DFT results

## bare TiN(111), ending in Ti, recoil ejection of N from the surface, kick along the outward normal to the N atom, which has 6 N-Ti bonds to the surface and lies 1.14 Å below the highest atom, 0.93 nm² cell at 0 K
r2SCAN molecular dynamics results
remark: not checked against measurements; r2SCAN probably overstates the slab's magnetism; it probably has to squeeze past another atom; from the kinematics of one elastic head-on hit from behind, so not a sputtering threshold
minimum He projectile energy E_min for the threshold recoil: 13.7 eV
minimum Ne projectile energy E_min for the threshold recoil: 9.79 eV
minimum Ar projectile energy E_min for the threshold recoil: 12.3 eV
minimum Kr projectile energy E_min for the threshold recoil: 19.3 eV
minimum Xe projectile energy E_min for the threshold recoil: 27.2 eV
min. e-beam energy for threshold recoil: 57.2 keV

## (111) face of Cu2O with no adsorbed species, recoil ejection of Cu from the surface, kick along the outward normal to the Cu atom, which has 1 Cu-O bond to the surface and lies 1.23 Å below the highest atom, 1.24 nm² cell at 0 K
r2SCAN molecular dynamics results
remark: not checked against measurements; may be off, as the trajectory didn't conserve energy well; from the kinematics of one elastic head-on hit from behind, so not a sputtering threshold
minimum He projectile energy E_min for the threshold recoil: 19.5 eV
minimum Ne projectile energy E_min for the threshold recoil: 5.94 eV
minimum Ar projectile energy E_min for the threshold recoil: 4.59 eV
minimum Kr projectile energy E_min for the threshold recoil: 4.43 eV
minimum Xe projectile energy E_min for the threshold recoil: 4.95 eV
min. e-beam energy for threshold recoil: 113 keV